Computed values

| Formula | Symmetry | System | Theory | Remark | Density of states within about 0.2 eV of the Fermi level [states/eV per atom] | Spin polarisation near the Fermi level [%] | Largest spin moment on one atom [μB] | Energy relative to the unstrained cell [meV/atom] |
|---|---|---|---|---|---|---|---|---|
| Sc5Co4Ni | P4/mmm | +1.6% uniaxial strain along [100] | HSE | doubtful: the cells may be in different spin or electronic states, so their differences needn't come from the stated change | 0.360 | 6.27 | 1.506 | 3.186 |